Computed values

TiW7 (R-3m) by DFT (r2SCAN) -> interband contribution to ε2 at 0.5 eV 71, interband contribution to ε2 at 0.75 eV 41, interband contribution to ε2 at 1 eV 33, interband contribution to ε2 at 1.25 eV 35, interband contribution to ε2 at 1.5 eV 35, interband contribution to ε2 at 2 eV 24